When Na2Sn(C2O4)2 [C2/c] is calculated with r2SCAN meta-GGA, the density is 3.00 g/cm³, the energy above competing phases is 88 meV/atom and the cohesive energy is 5.36 eV/atom.
When GeAsTe3 [P2_1/m, monoclinic] is calculated with r²SCAN+rVV10, the formation energy is 0.02 eV/atom.
Experimentally, ZrSnF6 (phase not stated) has a density of 4.21 g/cm³ (298 K). When the zirconium tin fluoride ZrSnF6 [P2/c, monoclinic] is calculated with r²SCAN+rVV10, the density is 5.01 g/cm³, the energy above competing phases is -5 meV/atom and the cohesive energy is 5.32 eV/atom.
When the (110) surface of NiGeSi [F-43m] (no spin) is calculated with RPBE, the surface energy is 0.76 J/m2.